Calculated properties

[DFT-r2SCAN] tetragonal La2YAg (space group P4mm): magnetic moment per atom = 0.00 μ_B/atom
[DFT-r2SCAN] AmOF (space group R-3m): principal EFG component Vzz at the O site = -0.43 ×10²¹ V/m², asymmetry parameter of the electric field gradient at O = 0.00, O quadrupolar coupling magnitude = 0.264 MHz, O NQR frequency ν_NQR (highest line) = 0.079 MHz, principal EFG component Vzz at the F site = 1.26 ×10²¹ V/m², asymmetry parameter of the electric field gradient at F = 0.00
[DFT-r2SCAN] tetragonal Fe2Al3 (space group I4/mmm): Re εr at 633 nm wavelength = 7.2, ε″(633 nm) = 17
[DFT-HSE06] Zn2P2Se6 (space group R-3): theoretical minimum direct energy gap = 2.50 eV, theoretical Eg^SOC = 2.21 eV
[r²SCAN+rVV10 shifted to the HSE06 gap] CaMg(HAsO4)2·2H2O (space group P-1): threshold energy for direct absorption of 1 per micrometer = 6.44 eV, theoretical E_onset − Eg = 0.28 eV, threshold energy for direct absorption of 10 per micrometer = 7.13 eV, α_direct at λ = 589 nm = 0.00 per μm, ideal solar cell efficiency for a 0.5 μm thick absorber with direct absorption only = 0.0 %
[DFT-r2SCAN] hexagonal Pd6In2Te (space group P-62m): shear modulus G = 29.7 GPa, elastic modulus = 82.7 GPa, Poisson's ratio = 0.39, D_calc = 10.6 g/cm^3, K = 118 GPa, universal anisotropy factor AU = 1.5
[DFT-r2SCAN] hexagonal SrNiCuSi (space group P-6m2): E_form = -0.41 eV/atom
[r²SCAN+rVV10] orthorhombic Rb2CuMnS4 (space group Fddd): Js = 0.11 T
[DFT-r2SCAN] hexagonal LaCu2Si (space group P63/mmc): reflectance (λ = 450 nm) = 44 %, reflectance (λ = 550 nm) = 52 %, reflectance (λ = 633 nm) = 48 %, reflectance (λ = 650 nm) = 49 %
[DFT-r2SCAN] orthorhombic rubidium metazirconate (Rb2ZrO3) (space group Cmcm): electron band mass = 0.48 m0
[DFT-r2SCAN] triclinic SrAg2SiSeS3 (space group P1): shear modulus G = 18.1 GPa, elastic modulus = 48.1 GPa, Poisson's ratio = 0.33, D_calc = 4.61 g/cm^3, K = 44.7 GPa, universal anisotropy factor AU = 0.55
[DFT-r2SCAN] monoclinic RbLaTe2O8 (space group C2/c): electron band mass = 0.66 m0